{"compound": "Sn3RbCs2Br9", "space_group": "P-3m1", "method": "revPBE", "remark": "doubtful: it includes the strain energy of another functional's geometry", "CsSnBr3–RbSnBr3 mixing energy (Pm-3m endmembers as reference) [meV/atom]": 0.058}